DFT results

HfSnS4 (Pmc21), sheet, 3 layers; rVV10; ionization potential: 6.62 eV
rhombohedral Zn5S2SeTe2(11-20) slab (R3m, rhombohedral), t_film = 4.0 Å; PBEsol; ionization potential: 5.72 eV
triclinic SbBO3 (P-1, triclinic), 2D sheet, 4 ML; LDA; ionization potential: 6.00 eV
monoclinic Pb2CdO2Cl2 (C2/m, monoclinic), 2D sheet, 2 ML; rev-vdW-DF2; ionization potential: 5.97 eV
orthorhombic TiHf2NbO8(100) slab (Cmmm, orthorhombic), t_film = 10.1 Å; HSE06; ionization potential: 5.25 eV
trigonal RaCd2P2(11-20) slab (P-3m1, trigonal), t_film = 11.0 Å; HSE06; ionization potential: 4.07 eV
tetragonal Li2RaGeSe4(100) slab (I-42m, tetragonal), t_film = 10.5 Å; HSE06; ionization potential: 6.34 eV
Ba2GeO4 (I4/mmm), (001) surface, 6.5 Å film; MS-PBEl; ionization potential: 2.81 eV
monoclinic Rb2CaZn2S4(010) slab (C2/m, monoclinic), t_film = 5.9 Å; r2SCAN; ionization potential: 3.71 eV
monoclinic HfTiS4(100) slab (P21, monoclinic), t_film = 11.6 Å; TASK; ionization potential: 6.35 eV
triclinic CdGe2O5(010) slab (P-1, triclinic), t_film = 9.9 Å; r2SCAN; ionization potential: 6.98 eV
monoclinic InGa5Te3Se3 (Cm, monoclinic), 2D sheet, 2 ML; LDA (remark: doubtful); ionization potential: 5.17 eV
monoclinic Ca2SiO4(001) slab (C2/c, monoclinic), t_film = 8.9 Å; PBEsol; ionization potential: 6.54 eV
hexagonal Ca2NCl(11-20) slab (P63/mmc, hexagonal), t_film = 7.2 Å; r2SCAN+D3(BJ) (remark: doubtful: the result may owe much to the strain of another method's geometry); ionization potential: 3.29 eV
orthorhombic Al2BP3(100) slab (Imm2, orthorhombic), t_film = 9.0 Å; r2SCAN; ionization potential: 5.74 eV
Na3H2I, thin film exposing the (100) face, ca. 9 Å thick, in the ordered crystal's own setting, outermost Na sites occupied by Ag; LDA; ionization potential: 5.77 eV
tetragonal CdCN2(110) slab (I-42d, tetragonal), t_film = 6.9 Å; WC; ionization potential: 6.04 eV
monoclinic CuAl2Se3I(010) slab (Cm, monoclinic), t_film = 5.8 Å; rev-vdW-DF2; ionization potential: 5.04 eV
Mg2CdZnO4 (Cm), (010) surface, 8.3 Å film; r2SCAN; ionization potential: 5.75 eV
trigonal MgTlO6I(11-20) slab (P312, trigonal), t_film = 5.2 Å; PBEsol; ionization potential: 7.28 eV
RbCuCl3 (I4/mmm), (100) surface, 6.8 Å film; r2SCAN; ionization potential: 6.58 eV
Ge3N4, thin film exposing the (0001) face, approximately 8 Å thick, with Sb on the outermost N sites; BLYP; ionization potential: 4.90 eV
monoclinic RbAuSeS2(001) slab (C2/c, monoclinic), t_film = 13.7 Å; MS0; ionization potential: 5.18 eV
tetragonal CdZn4O5(100) slab (I-4, tetragonal), t_film = 3.7 Å; r2SCAN; ionization potential: 6.45 eV